Calculations on neutral antisite Ta on the Se sublattice (Ta_Se) in monoclinic TaNb4Se2S2 [C2/m] (27-atom supercell) with PBEsol yield a D(E) averaged from about 0.4 eV below to about 0.4 eV above EF of 0.551 states/eV per atom. Calculations on a Fe-on-Co substitution (Fe_Co) in orthorhombic CoGa2 [Fddd] (1 of 12 replaced) with r2SCAN+rVV10 yield a D(E) averaged from about 0.4 eV below to about 0.4 eV above EF of 0.497 states/eV per atom, a DOS spin polarization near EF of -13.08 %, a net μ_spin per cell of 4.365 μ_B and a highest spin moment of any atom of 2.260 μ_B. Calculations on a S-on-P substitution (S_P) in orthorhombic Mo5B2P [Fmmm] (1 of 4 replaced) with PBEsol yield a D(E) averaged from about 0.4 eV below to about 0.4 eV above EF of 0.637 states/eV per atom. Calculations on a Hg-on-Zn substitution (Hg_Zn) (site 1 of 3) in tetragonal Sr2PdAg3Zn4 [P-4m2] (12.5% Hg doping) with r2SCAN+SOC yield a D(E) averaged from about 0.4 eV below to about 0.4 eV above EF of 0.434 states/eV per atom.